Simulation summary

Q: What does r2SCAN give for LiVTe2 (C2/m)?
A: The density of states at the Fermi level with spin-orbit coupling is 0.30 per eV per atom.

Task: estimate the r2SCAN result for tetragonal Hf2Pd3Au (P4mm).
Answer: density of states at the Fermi level with spin-orbit coupling 0.29 per eV per atom

Task: estimate the r2SCAN result for monoclinic Hf8C3N2 (C2/m).
Answer: density of states at the Fermi level with spin-orbit coupling 0.38 per eV per atom and cohesive energy per atom with spin-orbit coupling (SOC) 7.35 eV atom⁻¹

Q: What does r2SCAN give for orthorhombic SrAg2InSn (Imm2)?
A: The density of states at the Fermi level with spin-orbit coupling is 0.40 per eV per atom.

Task: estimate the r2SCAN+rVV10 result for cubic Y4SnSb3 (Pm-3m).
Answer: density of states at the Fermi level with spin-orbit coupling 0.29 per eV per atom

Task: estimate the r2SCAN result for monoclinic La5Ag2Au5 (C2/m).
Answer: density of states at the Fermi level with spin-orbit coupling 0.63 per eV per atom

Task: estimate the r2SCAN result for rhombohedral Ta2Cr3Ga (R-3m).
Answer: density of states at the Fermi level with spin-orbit coupling 0.60 per eV per atom

Q: What does r2SCAN give for trigonal LaAu2ZnAl2 (P-3m1)?
A: The density of states at the Fermi level with spin-orbit coupling is 0.48 per eV per atom.

Task: estimate the r2SCAN result for Hf2NiN (Cmcm).
Answer: density of states at the Fermi level with spin-orbit coupling 0.53 per eV per atom and cohesive energy per atom with spin-orbit coupling (SOC) 6.48 eV atom⁻¹

Task: estimate the r2SCAN+rVV10 result for Ca3YSc3Te8 (R-3m).
Answer: density of states at the Fermi level with spin-orbit coupling 0.38 per eV per atom

Task: estimate the r2SCAN result for tetragonal V2Pd9Te (P4/mmm).
Answer: density of states at the Fermi level with spin-orbit coupling 0.59 per eV per atom

Task: estimate the r2SCAN result for cubic NbFeOsGa (F-43m).
Answer: density of states at the Fermi level with spin-orbit coupling 0.65 per eV per atom

Q: What does r2SCAN+rVV10 give for triclinic HgH4Se (P-1)?
A: The density of states at the Fermi level with spin-orbit coupling is 0.09 per eV per atom.

Task: estimate the r2SCAN result for orthorhombic Ba5RhAu2O (Cmc21).
Answer: density of states at the Fermi level with spin-orbit coupling 0.55 per eV per atom

Task: estimate the r2SCAN result for cubic Mn3Sn (Fm-3m).
Answer: density of states at the Fermi level with spin-orbit coupling 0.68 per eV per atom

Q: What does r2SCAN give for orthorhombic Zr3NiIr2GaAl2 (Amm2)?
A: The density of states at the Fermi level with spin-orbit coupling is 0.41 per eV per atom.